Computed values

compound, symmetry, system, lab value, theory, remark, result
VReSe4, Cm, under an applied pressure of 6 GPa, -, r2SCAN+rVV10, -, density of states N(E) averaged over approximately EF ± 0.2 eV 0.333 states/eV per atom
beta′-TiCu4, -, -, -, SCAN, -, density of states N(E) averaged over approximately EF ± 0.2 eV 0.474 states/eV per atom
Hf2GaC, R3m, at 8 GPa, -, SCAN+rVV10, "doubtful: the average over energy may be far from the value at the Fermi level itself, and can even change the other way", density of states N(E) averaged over approximately EF ± 0.2 eV 0.249 states/eV per atom
Ru3CoAgAl4, Fmm2, "(001) biaxial strain, ε = +3.6%", -, hybrid DFT (HSE06), "doubtful: the average over energy may be far from the value at the Fermi level itself, and can even change the other way", density of states N(E) averaged over approximately EF ± 0.2 eV 0.282 states/eV per atom
MnPt4CoNi3, Imm2, -, -, DFT (r2SCAN), -, density of states N(E) averaged over approximately EF ± 0.2 eV 0.794 states/eV per atom; spin polarization near the Fermi level -39.53 %; highest spin magnetic moment among all atomic sites 3.811 μB
Co4LiIn3, P4/mmm, -, -, r2SCAN+rVV10, -, density of states N(E) averaged over approximately EF ± 0.2 eV 0.507 states/eV per atom; spin polarization near the Fermi level -30.57 %; highest spin magnetic moment among all atomic sites 1.692 μB
TiIr5, F-43m, keeping the TiCo5 lattice, -, HSEsol, -, density of states N(E) averaged over approximately EF ± 0.2 eV 0.588 states/eV per atom
MnB, Cmcm, -1.6% biaxial strain in the (010) plane, -, PBEsol+SOC, -, density of states N(E) averaged over approximately EF ± 0.2 eV 0.664 states/eV per atom; highest spin magnetic moment among all atomic sites 1.637 μB; maximum absolute local orbital moment 0.011 μB
La3RuSn, Pm-3m, at 4 GPa, -, HSE12s, -, density of states N(E) averaged over approximately EF ± 0.2 eV 0.411 states/eV per atom
Hf3S4Te2, C2/m, -, -, HSE06+D3(BJ), -, density of states N(E) averaged over approximately EF ± 0.2 eV 0.075 states/eV per atom
NbRuIrCu, Pmmm, +2.4% biaxial strain in the (001) plane, -, WC, -, density of states N(E) averaged over approximately EF ± 0.2 eV 0.918 states/eV per atom; mean Fermi velocity ⟨vF⟩ 2.931 10⁵ m/s
Re2Ag, Fmmm, -, -, WC, -, density of states N(E) averaged over approximately EF ± 0.2 eV 0.628 states/eV per atom; mean Fermi velocity ⟨vF⟩ 6.601 10⁵ m/s
CrPt4Zn, P4/mmm, -, -, SOGGA11, not the ground state, density of states N(E) averaged over approximately EF ± 0.2 eV 0.745 states/eV per atom; spin polarization near the Fermi level 6.12 %; highest spin magnetic moment among all atomic sites 0.365 μB
MnAg3, I4/mmm, keeping the MnPd3 lattice, -, DFT-PBEsol, -, density of states N(E) averaged over approximately EF ± 0.2 eV 0.570 states/eV per atom; spin polarization near the Fermi level -58.20 %; highest spin magnetic moment among all atomic sites 3.915 μB
CrRu2, C2/m, "biaxially strained by +2.4% in the (001) plane, cell otherwise fixed", -, DFT (r2SCAN), -, density of states N(E) averaged over approximately EF ± 0.2 eV 1.008 states/eV per atom; strain energy Es 30.56 meV/atom; mean in-plane normal stress in the tension-positive convention 15.05 GPa
W2Co3Ag3, Amm2, under an applied pressure of 5 GPa, -, DFT (r2SCAN), -, density of states N(E) averaged over approximately EF ± 0.2 eV 0.948 states/eV per atom
V2Pd3, I4/mmm, -, -, DFT-PBEsol, -, density of states N(E) averaged over approximately EF ± 0.2 eV 0.993 states/eV per atom
YNiLi, Pmma, -, -, WC, -, density of states N(E) averaged over approximately EF ± 0.2 eV 0.764 states/eV per atom
In2AgSb, Amm2, -, -, DFT (LDA), -, density of states N(E) averaged over approximately EF ± 0.2 eV 0.373 states/eV per atom; mean Fermi velocity ⟨vF⟩ 7.044 10⁵ m/s
AsSeO, I4/mmm, -, -, DFT (r2SCAN), -, density of states N(E) averaged over approximately EF ± 0.2 eV 0.087 states/eV per atom
PdPtNi4B2, Amm2, +1.6% biaxial strain in the (001) plane, -, DFT-PBEsol, -, density of states N(E) averaged over approximately EF ± 0.2 eV 0.693 states/eV per atom; strain energy Es 4.879 meV/atom; mean in-plane normal stress in the tension-positive convention 4.721 GPa
CsCl-type MgY, -, -, "shear modulus 26.8 GPa (Voigt average from measured stiffnesses), C11 53.3 GPa, C12 36.4 GPa", DFT-PBEsol, -, density of states N(E) averaged over approximately EF ± 0.2 eV 1.266 states/eV per atom; mean Fermi velocity ⟨vF⟩ 2.827 10⁵ m/s; isotropic shear modulus μ (Hill approximation) 20.88 GPa; E_Hill 53.96 GPa; elastic tensor component C11 53.40 GPa; elastic tensor component C12 38.20 GPa
Pr2ZrO2, I4/mmm, -, -, DFT (r2SCAN), doubtful: it relaxed to a cell whose proportions differ from the given one's by over 8%, density of states N(E) averaged over approximately EF ± 0.2 eV 1.093 states/eV per atom; spin polarization near the Fermi level 80.61 %; highest spin magnetic moment among all atomic sites 2.024 μB
Ti7Mn2, C2/m, "(001) biaxial strain, ε = -1.6%", -, vdW-DF-C09, -, density of states N(E) averaged over approximately EF ± 0.2 eV 1.052 states/eV per atom